Simulation summary

crystal	case	theory	remark	result
Ir(acac)3 adsorbed on Ir(211) precovered with 1.1 acac per nm²	1.82 nm² cell, acac: acetylacetonate	rev-vdW-DF2	this method missed its lab check on clean surfaces	adsorption energy (negative if bound) -2.64 eV; change in adsorption energy from the clean surface (positive if weaker) 0.58 eV
Rh(CH$_2$CHCH$_2$)(CO)$_2$ adsorbed on Si-terminated MnP-type RhSi(011) (axes b < a < c) precovered with 7.6 Cl per nm²	lateral cell area: 1.58 nm²	RPBE//rev-vdW-DF2	the same calculation in rev-vdW-DF2 missed its lab check on clean surfaces; the layer rearranges into a higher form than its reference, and a lower one may exist	adsorption energy (negative if bound) 2.06 eV; change in adsorption energy from the clean surface (positive if weaker) 3.09 eV
HBr on the hydrogen-terminated diamond (111) surface (one H per top-layer C atom)	1.14 intact molecules per nm²	ωB97M-V//r²SCAN+rVV10	not checked against measurements	adsorption energy (negative if bound) -0.16 eV
adsorbed MoO$_2$I on the Mo–Si-terminated t-MoSi$_2$(110) surface (t = tetragonal)	-	r²SCAN+rVV10//rev-vdW-DF2	the same calculation in rev-vdW-DF2 missed its lab check	adsorption energy (negative if bound) -5.00 eV; formation energy (against Mo(s), HI(g), H2O(g) and H2(g)) -3.10 eV
atomic Cl adsorbed on Si-terminated IrSi(011) (axes b < a < c) precovered with 5.1 F per nm²	lateral cell area: 1.57 nm²	optB88-vdW//rev-vdW-DF2	the same calculation in rev-vdW-DF2 missed its lab check on clean surfaces	adsorption energy (negative if bound) -2.83 eV; change in adsorption energy from the clean surface (positive if weaker) 0.77 eV
chd adsorbed on Mo(110) precovered with 8.0 Cl per nm²	1.12 nm² cell, chd: 1,3-cyclohexadiene	r²SCAN+rVV10//rev-vdW-DF2	the same calculation in rev-vdW-DF2 missed its lab check on clean surfaces	adsorption energy (negative if bound) -0.44 eV
hexafluorobutadiene adsorbed on chlorinated monoclinic HfO2(-111), with 2.3 terminal Cl and 6.9 bridging Cl per nm²	0.76 intact molecules per nm²	ωB97M-V//r²SCAN+rVV10	not checked against measurements	adsorption energy (negative if bound) -0.49 eV
H$_2$O(ads) on Rh(100)	-	rev-vdW-DF2	this method missed its lab check	adsorption energy (negative if bound) -0.52 eV
SiH$_2$Cl$_2$ adsorbed on the Si-terminated Mo$_3$Si(110) surface pre-covered by 17.0 O nm⁻²	lateral cell area: 1.35 nm²	optB88-vdW//rev-vdW-DF2	the same calculation in rev-vdW-DF2 missed its lab check on clean surfaces; the surface itself rearranges; the layer rearranges into a lower form than its reference; it may split as it lands; the search may have missed a lower arrangement of the layer; may include a further rebuilding of the surface	adsorption energy (negative if bound) -0.53 eV
octafluorocyclobutane adsorbed on fluorinated bixbyite In2O3(111), with 3.4 bridging F per nm²	0.56 intact molecules per nm²	rev-vdW-DF2//r²SCAN+rVV10	not checked against measurements	adsorption energy (negative if bound) -0.35 eV
CO-adsorbed hydroxylated m-ZrO$_2$ (001) surface, 7.5 bridging OH groups/nm²	0.93 intact molecules per nm²	RPBE-D3//r²SCAN+rVV10	not checked against measurements	adsorption energy (negative if bound) -0.19 eV
adsorbed atomic Cl on Si-terminated CoSi$_2$(111) precovered with CO at 3.6 × 10¹⁴ cm⁻²	lateral cell area: 1.12 nm²	rev-vdW-DF2	this method missed its lab check on clean surfaces	adsorption energy (negative if bound) -3.25 eV; change in adsorption energy from the clean surface (positive if weaker) -0.03 eV
WF$_6$ adsorbed on germanium (100)-(2×1) with one SH and one H on every dimer, the SH groups lined up on the same side of the row	0.78 intact molecules per nm²	r²SCAN+rVV10	not checked against measurements; the gap nearly closes, so it's sensitive to the cell and method	adsorption energy (negative if bound) -0.35 eV
Si$_2$H$_6$/InP(110), clean surface	0.68 intact molecules per nm²	ωB97M-V//r²SCAN+rVV10	the same calculation in r2SCAN+rVV10 missed its lab check	adsorption energy (negative if bound) -0.69 eV
Al(111) with adsorbed N$_2$ and no other surface species or termination layer	0.91 intact molecules per nm²	rev-vdW-DF2	the same calculation in r2SCAN+rVV10 missed its lab check	adsorption energy (negative if bound) -0.08 eV
CO adsorbed on AlN(10-10), with one NH2 on each top Al and one H on each top N	coverage 1.08 per nm², intact	rev-vdW-DF2//r²SCAN+rVV10	not checked against measurements	adsorption energy (negative if bound) -0.15 eV
W(CO)6 adsorbed on hydroxylated wurtzite ZnO(0001), with 5.6 bridging OH per nm²	coverage 0.92 per nm², intact	r²SCAN+rVV10	not checked against measurements; the slab has an unscreened polarization field; a bond of the surface opens	adsorption energy (negative if bound) -1.46 eV
Si$_2$Cl$_6$ adsorbed on the Si-terminated NbSi$_2$(10$\bar{1}$2) surface pre-covered by 5.2 Br nm⁻²	lateral cell area: 1.53 nm²	rev-vdW-DF2	this method missed its lab check on clean surfaces; the surface itself rearranges	adsorption energy (negative if bound) -0.55 eV; change in adsorption energy from the clean surface (positive if weaker) -0.02 eV
Si$_2$H$_6$ on an isolated monolayer of WS$_2$	0.72 intact molecules per nm²	r²SCAN+rVV10	not checked against measurements	adsorption energy (negative if bound) -0.27 eV
Al(C$_2$H$_5$)$_3$ on NiAl(110) (Al/Ni termination) precovered by N,N′-dimethylacetamidinate at 3.0 per nm²	1.64 nm² cell, Me-amd: N,N'-dimethylacetamidinate	RPBE//rev-vdW-DF2	the same calculation in rev-vdW-DF2 missed its lab check on clean surfaces	adsorption energy (negative if bound) 0.35 eV
C$_2$H$_4$ on GaN(0001), top Ga atoms three-quarters OH-terminated and one-quarter H$_2$O-terminated	0.95 intact molecules per nm²	rev-vdW-DF2//r²SCAN+rVV10	not checked against measurements; the slab has an unscreened polarization field; the surface is metastable, as it has a lower form	adsorption energy (negative if bound) -0.26 eV
atomic I adsorbed on Ru(0001) precovered with 2.0 CH2CHCHCH2 per nm²	1.02 nm² cell	optB88-vdW//rev-vdW-DF2	the same calculation in rev-vdW-DF2 missed its lab check on clean surfaces	adsorption energy (negative if bound) -3.67 eV; change in adsorption energy from the clean surface (positive if weaker) -0.07 eV
N$_2$ on the Al/Ru-terminated (110) surface of RuAl	-	r²SCAN+rVV10//rev-vdW-DF2	the same calculation in rev-vdW-DF2 missed its lab check; the slab's lower magnetic state isn't used	adsorption energy (negative if bound) -0.99 eV; formation energy (against NH3(g) and H2(g)) 1.00 eV
WF6 adsorbed on Si-terminated tetragonal WSi2(112) precovered with 14.5 Si per nm²	1.24 nm² cell	RPBE//rev-vdW-DF2	the same calculation in rev-vdW-DF2 missed its lab check on clean surfaces; an adsorbed state may be short-lived; the search may have missed a lower arrangement of the layer	adsorption energy (negative if bound) 0.07 eV